DFT results

## Au2YMg (Fm-3m)
MN15-L results
density of states within about 0.4 eV of the Fermi level: 0.563 states/eV per atom

## BiScSe (P4/nmm), neutral hydrogen interstitial, periodic cell with 24 atoms
r2SCAN results
density of states within about 0.4 eV of the Fermi level: 0.499 states/eV per atom

## Ga4Cu16ScGd3 (P-43m)
PBEsol results
density of states within about 0.4 eV of the Fermi level: 0.236 states/eV per atom
spin polarisation near the Fermi level: -2.93 %
largest spin moment on one atom: 6.785 μB

## PtHfSe2Te2 (P-3m1), sulfur-for-tellurium substitution, 1 of 8 replaced
vdW-DF2 results
density of states within about 0.4 eV of the Fermi level: 0.190 states/eV per atom